DFT results

[HSE] CuCaSi₂ (Cmcm, no. 63): theoretical energy band gap = 0.00 eV
[LDA] HfWSi (Pnma), Nb substituting for Hf, 1 in 8: D(E) averaged from about 0.4 eV below to about 0.4 eV above EF = 0.447 states/eV per atom
[GGA-PBEsol] Sr3CoIrO6 (R-3c), neutral Co vacancy, 44-atom cell (remark: doubtful: the run may have ended in a false, metastable or unconverged electronic or spin state): D(E) averaged from about 0.4 eV below to about 0.4 eV above EF = 0.533 states/eV per atom, spin polarisation near the Fermi level = -43.00 %, total spin moment per cell = 14.5 μB, max. atomic spin moment ms = 2.630 μB
[MS-PBEl] Ag₂Au₄La (I4/mmm, no. 139), Pb dopant on an Ag site (Pb_{Ag}), 25% Pb: D(E) averaged from about 0.4 eV below to about 0.4 eV above EF = 0.404 states/eV per atom
[r²SCAN] hexagonal FeGe (P6/mmm), Ta substituting for Ge (site 2 of 2), 1 in 18: D(E) averaged from about 0.4 eV below to about 0.4 eV above EF = 0.589 states/eV per atom, spin polarisation near the Fermi level = -6.81 %, total spin moment per cell = 35.12 μB, max. atomic spin moment ms = 2.171 μB
[r²SCAN] In₅Ge (100) (Cmmm, no. 65), 10.6 Å film: average nearest-neighbor distance = 3.074 Å, extent of the slab's atomic coordinates along the surface normal = 8.807 Å, shortest interatomic distance = 2.913 Å
[HSE03+SOC] Pt₃SnS₈, neutral vacancy on the S sublattice (V_{S}) (site 2 of 4) in a sheet, 36-atom cell: theoretical widest DOS gap near the Fermi level EF = 1.049 eV, theoretical energy separation between the highest filled and lowest empty states = 1.049 eV
[GGA-PBEsol] Co₂Mg₂Ge (C2/m, no. 12), Zn dopant on a Ge site (Zn_{Ge}), 1 in 6: unit cell dimension a = 8.340 Å, cell length b = 8.339 Å, c lattice constant = 4.171 Å, average of the 4 shortest interatomic distances from the doping site = 2.384 Å, volume change per atom = -0.038 %
[PBEsol+D3(BJ)] CaCs₂Cl₂I₂ (I4/mmm, no. 139): elastic constant C13 = 6.33 GPa, elastic constant C33 = 41.43 GPa, elastic constant C44 = 1.01 GPa, polycrystalline Poisson's ratio ν (Hill average) = 0.358, longitudinal sound velocity vl (polycrystalline) = 2.734 km/s, polycrystalline shear wave velocity = 1.285 km/s
[HSE] GaTi₆C (112̄0) (R3̄, no. 148), 11.6 Å film: D(E) averaged from about 0.2 eV below to about 0.2 eV above EF = 0.603 states/eV per atom
[GGA-PBEsol] gittinsite (ZrCaSi₂O₇): theoretical widest DOS gap near the Fermi level EF = 4.819 eV, theoretical energy separation between the highest filled and lowest empty states = 4.819 eV
[TASK] InCuPdTi (110) (F4̄3m, no. 216), 4.4 Å film: work function φ = 3.87 eV
[GGA-PBEsol] Zn₂Pd₃Ti (110) (P4/mmm, no. 123), 8.1 Å film: net magnetic moment μ = 0.00 Bohr magnetons per atom
[HSE] ordered HMg₀.₅Hg₀.₅OF (Pm, no. 6): theoretical energy band gap = 3.05 eV
[rVV10] PoSbBr (P3m1, no. 156), two-dimensional structure, 1 layer: E_form = -0.31 eV per atom
[r2SCAN+rVV10] PtNi₂Co₈ (C2/m, no. 12) (remark: doubtful: it includes the strain energy of another functional's geometry): energy relative to the composition-weighted average of Co₈Ni₃ and Co₈Pt₃ in their C2/m forms = 6.839 meV/atom